| Crystal | Method | Remark | Result |
|---|---|---|---|
| amorphous silicon zirconium oxynitride (Si₀.₇₆Zr₀.₂₄O₁.₃₃₃N₀.₄₄₄) | r²SCAN | a learned potential made the glass | static dielectric constant 7.74 |
| amorphous As–Sb–Te–Se (30 at.% As, 8 at.% Sb, 42 at.% Te and 20 at.% Se) | r2SCAN+rVV10 | a learned potential made the glass | density 5.245 g/cm³; Young's modulus 18.7 GPa; mean coordination 2.46; mean bond length 2.637 Å; formation energy 0.0422 eV/atom |